First-principles data

r2SCAN predicts that Ti3Ta2C4 in C2/m (remark: without LO-TO splitting) has a top zone-centre optical mode of 721 cm-1.
r2SCAN+U gives Mn5CrO8 in C2/m (remark: without LO-TO splitting) a top zone-centre optical mode of 642 cm-1.
r2SCAN gives Sr3GeO5 in P-43m (remark: without LO-TO splitting) a top zone-centre optical mode of 767 cm-1.
r2SCAN gives NaGeO(AsO4) in C2/c (remark: without LO-TO splitting) a top zone-centre optical mode of 926 cm-1.
r2SCAN gives BaCu(SeO3)2 in C2/c (remark: without LO-TO splitting) a top zone-centre optical mode of 840 cm-1.
r2SCAN+rVV10 predicts that CuC6O4N8H4 in P-1 (remark: without LO-TO splitting) has a top zone-centre optical mode of 3233 cm-1.
r2SCAN predicts that Li6WN4 in P42/nmc (remark: without LO-TO splitting) has a top zone-centre optical mode of 918 cm-1.
r2SCAN predicts that Cr3Se3S in Cm (remark: without LO-TO splitting) has a top zone-centre optical mode of 315 cm-1.